Si: the Si(001) surface with 1 B, 2 Cl and 1 H added, structure 7cc169 was studied in PBEsol, where its relative energy (starting structure = 0) equals -0.74 eV.